| Compound | System | Theory | Remark | Result |
|---|---|---|---|---|
| silanol-terminated alpha-quartz SiO$_{2}$ (0001) surface, 9.7 OH nm⁻², all geminal | etch step (*O)2SiF(OH) + HCl(g) → (*O)SiClF(OH) + *OH (HCl breaking the Si-O back bond), 1.44 nm² surface cell | HSE06-D3(BJ)//r2SCAN+rVV10 | not checked against measurements | reactant adsorption energy before reaction (negative means binding) -0.31 eV; reaction energy from the separated reactants to the product 0.79 eV; energy change of reaction from isolated reactants to product, best site found 0.29 eV |
| Cl-terminated Si(001)-(2×1) except at the reaction site | reaction GaCl3(g) → GaCl2* + Cl* (dissociative adsorption) at the two atoms of one dimer (bare Si and bare Si), 2.36 nm² surface cell | rev-vdW-DF2//r2SCAN+rVV10 | not checked against measurements | reactant adsorption energy (negative if bound) -1.01 eV; reaction energy relative to the separated reactants -2.23 eV |